r2SCAN predicts that BaCa3Ge2 (space group Pmc21) (at 300 K) has a lattice thermal conductivity (a) of 0.93 W/(m K), a lattice thermal conductivity (b) of 0.75 W/(m K) and a lattice thermal conductivity (c) of 0.84 W/(m K).

r2SCAN predicts that N5Y4Zr (space group I4/m) has a percent change of axes for 1 percent of volume (a) of 0.33 and a percent change of axes for 1 percent of volume (c) of 0.34.